Calculated properties

| Crystal | Theory | Remark | Result |
|---|---|---|---|
| Si(111) with a Mo2B overlayer | r2SCAN with HSE06 band edges | this method failed its lab check | n-type barrier height 0.49 eV; p-type barrier height 0.62 eV |
| cubic SrF2(110) deposited on rhombohedral RhF3(10-14) | r2SCAN+rVV10 with HSE06 band edges | - | valence band offset ΔEv (positive if lower in RhF3) -1.99 eV; conduction band offset ΔEc (positive if lower in RhF3) 3.88 eV |
| 3C-SiC(001) with a CoZn13 overlayer | r2SCAN with HSE06 band edges | this method failed its lab check | n-type barrier height 0.47 eV; p-type barrier height 1.75 eV |
| trigonal Si3N4(10-10) covered by cubic LaBi(100) | r2SCAN+rVV10 | - | closest atomic contact across the interface 2.29 Å; interface dipole potential -0.47 eV |